Simulation summary

HSE06 predicts that ordered In₀.₂₅Ga₀.₇₅P₀.₇₅As₀.₂₅ [Pm, monoclinic] has a mean Ga–neighbor distance (4 nearest neighbors) of 2.407 angstrom.
r2SCAN gives Al1 Ga3 Hg1 Sb4 Te1 [Pm, monoclinic] a mean Ga–neighbor distance (4 nearest neighbors) of 2.669 angstrom and a mean Al–neighbor distance (4 nearest neighbors) of 2.670 angstrom.
r2SCAN predicts that As5 Ga6 P1 [Cm, monoclinic] has a mean Ga–neighbor distance (4 nearest neighbors) of 2.438 angstrom.
r2SCAN predicts that ordered AgGaSe₀.₅Te₁.₅ [C2, monoclinic] has a mean Ga–neighbor distance (4 nearest neighbors) of 2.589 angstrom.
rev-vdW-DF2 gives ordered Mg₂Al₀.₅Ga₁.₅Te₂Se₃ [Cm, monoclinic] a mean Ga–neighbor distance (4 nearest neighbors) of 2.553 angstrom and a mean Al–neighbor distance (4 nearest neighbors) of 2.525 angstrom.
r2SCAN+D3(BJ) predicts that Al2 Ga3 In1 S1 Se5 [Cm, monoclinic] has a mean Ga–neighbor distance (4 nearest neighbors) of 2.459 angstrom and a mean Al–neighbor distance (4 nearest neighbors) of 2.455 angstrom.
r2SCAN+D3(BJ) predicts that ordered In₀.₅Ga₀.₅Se₀.₇₅Te₀.₂₅ [Pm, monoclinic] has a mean Ga–neighbor distance (4 nearest neighbors) of 2.534 angstrom.
r2SCAN predicts that ordered CuAl₀.₂₅Ga₀.₇₅Te₂ [C2, monoclinic] has a mean Ga–neighbor distance (4 nearest neighbors) of 2.649 angstrom and a mean Al–neighbor distance (4 nearest neighbors) of 2.639 angstrom.
r2SCAN gives Al6 As6 Bi1 Ga2 Sb1 [Cm, monoclinic] a mean Ga–neighbor distance (4 nearest neighbors) of 2.494 angstrom.
r2SCAN+D3(BJ) predicts that ordered Al₀.₇₅Ga₀.₂₅SI [Cm, monoclinic] has a mean Ga–neighbor distance (4 nearest neighbors) of 2.369 angstrom and a mean Al–neighbor distance (4 nearest neighbors) of 2.344 angstrom.
PBEsol gives Cu2AlGaBr8 [C2] a mean Ga–neighbor distance (4 nearest neighbors) of 2.358 angstrom and a mean Al–neighbor distance (4 nearest neighbors) of 2.326 angstrom.
r2SCAN predicts that ordered Ga₀.₅Al₀.₅P₀.₅Sb₀.₅ [Cm, monoclinic] has a mean Ga–neighbor distance (4 nearest neighbors) of 2.525 angstrom.
r2SCAN gives La2Pt2Ga3Ge3 [C2] a mean Ga–neighbor distance (4 nearest neighbors) of 2.605 angstrom and a mean Ge–neighbor distance (4 nearest neighbors) of 2.585 angstrom.
HSE06 predicts that ordered AgAl₀.₅Ga₀.₅Te₂ [P2₁, monoclinic] has a mean Ga–neighbor distance (4 nearest neighbors) of 2.645 angstrom and a mean Al–neighbor distance (4 nearest neighbors) of 2.636 angstrom.
HSE06 gives In2GaAlP2As2 [C2] a mean Ga–neighbor distance (4 nearest neighbors) of 2.419 angstrom and a mean In–neighbor distance (4 nearest neighbors) of 2.590 angstrom.
r2SCAN gives Al3 Ga2 O8 [C2/m, monoclinic] a mean Ga–neighbor distance (4 nearest neighbors) of 1.857 angstrom.
HSE06 predicts that In2GaAl2BAs6 [Cm] has a mean Ga–neighbor distance (4 nearest neighbors) of 2.424 angstrom and a mean In–neighbor distance (4 nearest neighbors) of 2.613 angstrom.
r2SCAN+D3(BJ) gives ordered Al₀.₂₅Ga₀.₇₅SI [Cm, monoclinic] a mean Ga–neighbor distance (4 nearest neighbors) of 2.368 angstrom and a mean Al–neighbor distance (4 nearest neighbors) of 2.343 angstrom.
r2SCAN predicts that ordered LaZn₂In₀.₇₅Ga₀.₂₅ [Fmm2, orthorhombic] has a mean Ga–neighbor distance (4 nearest neighbors) of 2.723 angstrom.
HSE06 predicts that Al4 Ga1 La3 O14 Sn1 [C2, monoclinic] has a mean Ga–neighbor distance (4 nearest neighbors) of 1.854 angstrom and a mean Al–neighbor distance (4 nearest neighbors) of 1.765 angstrom.
HSE06 predicts that ordered Al₀.₆₂₅Ga₀.₃₇₅Sb₀.₅As₀.₅ [Cm, monoclinic] has a mean Ga–neighbor distance (4 nearest neighbors) of 2.571 angstrom.
r2SCAN+D3(BJ) gives ordered Mg₂Al₀.₅Ga₁.₅S₅ [Cm, monoclinic] a mean Ga–neighbor distance (4 nearest neighbors) of 2.303 angstrom and a mean Al–neighbor distance (4 nearest neighbors) of 2.278 angstrom.
HSE06+D3 gives ordered In₀.₂₅Al₀.₃₇₅Ga₀.₃₇₅Te₀.₅S₀.₅ [Cm, monoclinic] a mean Ga–neighbor distance (4 nearest neighbors) of 2.526 angstrom and a mean Al–neighbor distance (4 nearest neighbors) of 2.471 angstrom.
rev-vdW-DF2 predicts that ordered Mg₂Al₁.₅Ga₀.₅Te₂Se₃ [Cm, monoclinic] has a mean Ga–neighbor distance (4 nearest neighbors) of 2.556 angstrom and a mean Al–neighbor distance (4 nearest neighbors) of 2.527 angstrom.